Al2NiRu2 in I4mm, uniaxially strained by -2.4% along [001] by vdW-DF3-opt2 → electronic density of states near the Fermi level (within about 0.2 eV) 1.088 states/eV per atom
Sn3Te4 in R-3m by DFT (LDA) → electronic density of states near the Fermi level (within about 0.2 eV) 0.239 states/eV per atom
Pt2Cu3 in R-3m, on the lattice of Co2Cu3 by DFT (r2SCAN) → electronic density of states near the Fermi level (within about 0.2 eV) 0.329 states/eV per atom
Ti2CrN3 in I4/mmm, -2.25% biaxial strain in the (001) plane by DFT (LDA) → electronic density of states near the Fermi level (within about 0.2 eV) 0.483 states/eV per atom, spin polarization near EF 14.55 %, largest single-site spin moment (m_max) 1.566 μB, elastic strain energy 23.96 meV per atom, mean in-plane stress σ∥ (positive = tensile) -18.66 GPa
B5NAs2Sb2 in R3m by DFT (LDA) → electronic density of states near the Fermi level (within about 0.2 eV) 0.057 states/eV per atom
CuCaSr4 in P4/mmm by r2SCAN+D3(BJ) (remark: doubtful) → electronic density of states near the Fermi level (within about 0.2 eV) 1.045 states/eV per atom
NbRuCoPt in Pmmm, +3% biaxial strain in the (001) plane by DFT (LDA) → electronic density of states near the Fermi level (within about 0.2 eV) 0.941 states/eV per atom, average vF 3.137 10⁵ m/s
Ni3Fe in Pmmm by DFT (r2SCAN) → electronic density of states near the Fermi level (within about 0.2 eV) 0.764 states/eV per atom, average vF 3.619 10⁵ m/s, spin polarization near EF -64.30 %, GH 94.92 GPa, Hill Young's modulus EH 247.1 GPa, largest single-site spin moment (m_max) 3.069 μB; vs measured: Ni3Fe (phase not stated): ordered moment 2.97 μB (for Fe, ordered alloy, order about 0.9 assumed, neutron diffraction)
AlIr7 in I4/mmm, constrained to the Ni7Al lattice by HSE12 → electronic density of states near the Fermi level (within about 0.2 eV) 0.357 states/eV per atom
Co2Cu in I4/mcm by DFT (r2SCAN) → electronic density of states near the Fermi level (within about 0.2 eV) 0.896 states/eV per atom, spin polarization near EF -68.08 %, largest single-site spin moment (m_max) 1.966 μB
PbGe7 in P-4m2 by SCAN → electronic density of states near the Fermi level (within about 0.2 eV) 0.057 states/eV per atom
Cu6MnTa in P4/mmm by DFT (r2SCAN) → electronic density of states near the Fermi level (within about 0.2 eV) 0.434 states/eV per atom, spin polarization near EF -3.57 %, largest single-site spin moment (m_max) 3.873 μB, μ_orb of the most magnetic element 0.004 μB